When RaOs2O6 [P-1] is calculated with r2SCAN meta-GGA, the energy of formation is -1.66 eV/atom.
When Cs2GeI3Cl3 [R3m] is calculated with HSE06 hybrid DFT, the energy of formation is -1.18 eV/atom.
When monoclinic Ba₂O₇Ru₂ [C2, no. 5] is calculated with r2SCAN meta-GGA, the energy of formation is -1.83 eV/atom.
When Cs2GeS3 [C2/m] is calculated with r2SCAN+rVV10, the energy of formation is -1.16 eV/atom.
In the lab, PtI2 (phase not stated) shows a formation enthalpy of -17 kJ/mol (298.15 K). We ran r2SCAN+rVV10 on PtI2 [I41/a] and found that its energy of formation is -0.15 eV/atom.
When orthorhombic NaO₆Ti₂V [Amm2, no. 38] is calculated with r2SCAN meta-GGA, the energy of formation is -2.94 eV/atom.
When triclinic Bi₉Mg₁₄PmSn [P-1, no. 2] is calculated with r2SCAN meta-GGA, the energy of formation is -0.34 eV/atom.
When Sr2Ag17 [R-3m] is calculated with r2SCAN meta-GGA, the energy of formation is -0.11 eV/atom.
We ran r2SCAN meta-GGA on tetragonal IrNPU [P4/nmm, no. 129] and found that its energy of formation is -1.29 eV/atom.
When CsBaAlF6 [R-3m] is calculated with r2SCAN meta-GGA, the energy of formation is -3.86 eV/atom.
When cubic Br₆Cs₂CuSc [Fm-3m, no. 225] is calculated with r2SCAN+rVV10, the energy of formation is -1.71 eV/atom.
When monoclinic Mn₂N₂Zr [C2/m, no. 12] is calculated with r2SCAN+rVV10, the energy of formation is -1.05 eV/atom.